{"compound": "reaction Ir(EtCp)(cod)* → Ir(cyclo[C(CHCH3)CHCHCHCH])(cod)* + H* on Ir(111) precovered with 1.2 (EtCp) per nm²", "system": "1.61 nm² cell, cod: 1,5-cyclooctadiene", "method": "RPBE//rev-vdW-DF2", "remark": "the barrier may be too high, as the path starts above the reactants' lowest state; it binds differently on the clean surface", "energy of the transition state less that on the clean surface, both relative to the gas [eV]": 0.61}